First-principles data

diamond cubic Si, Cr(i)–B(Si) center, charge +1, Cs but nearly C3v symmetry, local vibrational mode: the 2nd highest of 2 by PBEsol at r2SCAN's lattice => vibrational wavenumber in the harmonic approximation using a cell with 64 sites and a single k point 538 cm-1